First-principles data

Formula & Space group & Case & Functional & Θ$_D$ (elastic) [K] \\
\hline
Hf1 Ni1 Pt2 & I4/mmm, tetragonal & - & DFT-HSE06 & 324.0 \\
Li2 Pb2 Se3 & C2/m, monoclinic & - & DFT-r2SCAN & 180.6 \\
Ge1 N8 Pb1 Si4 & I-4, tetragonal & - & BEEF-vdW & 657.0 \\
Pd2Ni3In2 & C2/m & - & DFT-r2SCAN & 272.9 \\
Cd1 Hg2 S6 Zn3 & P1, triclinic & - & DFT-PBEsol & 244.4 \\
Ba3Ga2Ge2 & Immm & on the lattice of Ba3Al2Ge2 & DFT-PBEsol & 212.5 \\
CsMg2Cd2As3 & P4mm & - & PET-MAD-S 1.6+D3(BJ) (machine-learned potential) & 227.6 \\
Ga2 Ge1 Mg1 N4 & Pmm2, orthorhombic & - & DFT-PBEsol & 605.1 \\
ScTiP2 & R-3m & - & DFT-PBEsol & 573.6 \\
Al3 As6 B1 Ga2 & Cm, monoclinic & - & GFN1-xTB (tight binding) & 317.6 \\
Mg2Pb2P3As & C2 & on the lattice of Mg2Sn2P3As & DFT-PBEsol & 221.2 \\
Ag1 Co1 Cu1 Ni1 & Pmm2, orthorhombic & - & DFT (LDA) & 365.0 \\
FeB-type hafnium monosilicide & - & - & DFT-PBEsol & 406.9 \\
Hg2 Li1 S4 Tl1 & I-42m, tetragonal & - & PBEsol+D3(BJ) & 152.5 \\
Ga4 Nb1 Rh6 Ti1 & Cmmm, orthorhombic & - & DFT-PBEsol & 415.5 \\
Cl1 Cs6 F3 H2 & Cm, monoclinic & - & DFT-r2SCAN & 148.9 \\